* Hf2ZrMoSi4 [Pmmm]: DFT (PBE) density of electronic states g(E) within roughly 0.2 eV on either side of the Fermi level 0.575 states/eV per atom